{"formula": "SiF2CH3 adsorbed on Si-terminated CoSi2(111)", "xc": "rev-vdW-DF2", "minimum adsorbate–surface Si–Co distance [Å]": 2.35, "C–H bond length in the adsorbate [Å]": 1.10, "C–Si bond length in the adsorbate [Å]": 1.87, "Si–F bond length in the adsorbate [Å]": 1.63}